[DFT-LDA] C10H14O4Pt (P-1), at 1.5 GPa (remark: doubtful): directional harmonic mean hole mass ⟨1/mh*⟩⁻¹ = 1.587 mₑ